Formula	Symmetry	System	Theory	Remark	Result
Ta4Ni5Ir3 intermetallic	C2/m	-	DFT-LDA	-	density of states within about 0.4 eV of the Fermi energy 0.815 states/eV per atom
PdAuIn2 intermetallic	P-3m1	-	r2SCAN+D3(BJ)+SOC	-	density of states within about 0.4 eV of the Fermi energy 0.380 states/eV per atom
RuMgO4F	C2/m	-	PBEsol+SOC	-	density of states within about 0.4 eV of the Fermi energy 0.504 states/eV per atom; maximum local spin moment 0.486 μB; largest absolute orbital contribution to an atom's magnetic moment 0.031 μB
TaNb2Mo2Rh	I4mm	at 8 GPa	N12	-	density of states within about 0.4 eV of the Fermi energy 0.695 states/eV per atom
In3NAs2	P3m1	lattice parameters set to In3NP2 values	GGA-PBEsol	-	density of states within about 0.4 eV of the Fermi energy 0.094 states/eV per atom
TaNb5N6	P-6	-	GGA-PBEsol	-	density of states within about 0.4 eV of the Fermi energy 0.166 states/eV per atom; modulus of rigidity (Hill average) 180.7 GPa; Young's modulus (Voigt–Reuss–Hill average) 454.0 GPa; max. Γ phonon freq. (computed cell) 686.1 cm⁻¹; mixing energy relative to TaN and NbN in the P-62m structure -3.166 meV per atom; VRH Poisson's ratio 0.256
ScHfTi2Sb2 (scandium hafnium titanium antimonide)	I4mm	-	GGA-PBEsol	-	density of states within about 0.4 eV of the Fermi energy 0.813 states/eV per atom
Cd2Pd3Si (cadmium palladium silicide)	R-3m	-	BEEF-vdW	-	density of states within about 0.4 eV of the Fermi energy 0.314 states/eV per atom
Mg6ZnCd3 intermetallic	Cm	-	r²SCAN	-	density of states within about 0.4 eV of the Fermi energy 0.300 states/eV per atom; max. Γ phonon freq. (computed cell) 290.3 cm⁻¹
SnGeTe2	Pm	-	r2SCAN+rVV10	-	density of states within about 0.4 eV of the Fermi energy 0.120 states/eV per atom; max. Γ phonon freq. (computed cell) 196.6 cm⁻¹; mixing energy relative to GeTe and SnTe in the P3m1 structure 8.263 meV per atom
BaPbIn2N2 (barium lead indium nitride)	Imma	-	HSE	-	density of states within about 0.4 eV of the Fermi energy 0.193 states/eV per atom
AlGa3NSb2As	Pm	-	SOGGA11	-	density of states within about 0.4 eV of the Fermi energy 0.201 states/eV per atom; mixing energy relative to Ga3AlNAs3 and Ga3AlNSb3 in the Pm structure -4.430 meV per atom
MgCu2Zn3 intermetallic	Cmmm	-	HSEsol	-	density of states within about 0.4 eV of the Fermi energy 0.238 states/eV per atom
Mn2CaNAs	Cmcm	-	r²SCAN	not the ground state; doubtful: it relaxed to a cell whose proportions differ from the given one's by over 8%	density of states within about 0.4 eV of the Fermi energy 0.517 states/eV per atom; spin polarization ratio near the Fermi energy 13.13 %; modulus of rigidity (Hill average) 58.64 GPa; Young's modulus (Voigt–Reuss–Hill average) 141.3 GPa; max. Γ phonon freq. (computed cell) 609.1 cm⁻¹; maximum local spin moment 3.022 μB
Au4SnPbSb4 (gold tin lead antimonide)	C2/m	-	AM05	-	density of states within about 0.4 eV of the Fermi energy 0.474 states/eV per atom
V2NbRu intermetallic	P4/mmm	-	GGA-PBEsol	-	density of states within about 0.4 eV of the Fermi energy 0.676 states/eV per atom; max. Γ phonon freq. (computed cell) 313.8 cm⁻¹